Simulation summary

Cs2Np2ZrSe6 (space group C2/m) was studied in r2SCAN+rVV10, where its enthalpy of formation equals -1.74 eV atom⁻¹. Within r2SCAN+rVV10, C8H10N2O2 (space group P21) is found to have an enthalpy of formation of -0.20 eV atom⁻¹.